Calculated properties

formula  symmetry  system  functional  remark  result
Ag5Al3  R3m  (11-20) surface, 4.4 Å film  r2SCAN+D3(BJ)-ATM  doubtful: it includes the strain energy of another functional's geometry  surface formation energy 1.27 J/m²
(11-20)-oriented MnCo3 surface  P-6m2  4.9 Å thick film  DFT (PBEsol)  doubtful: the cells may differ in a second way, such as a distortion that only some of them made, so their differences needn't come from the stated change  max. atomic spin moment m_s 3.781 Bohr magnetons